First-principles data

Task: estimate the DD-RSH-CAM result for Bi on Al's site in Al2SbAs [P-4m2] (an ordered alloy).
Answer: full width at half maximum of the emission band at room temperature for electron capture at charge +1 0.21 eV

Q: What does DD-RSH-CAM give for the K interstitial (K_{i}) in B-diniobium pentoxide (remark: a lower state may be missing; not converged with the cell's size; this method missed its lab check on levels)?
A: The spectral width of the emission at room temperature (h⁺ capture, initial q = 0) is 0.62 eV.